Crystal	Space group	Case	Functional	E_vac − E_CBM [eV]
cadmium oxide(101) surface	I4/mcm	8.0 Å thick film	DFT (LDA)	5.15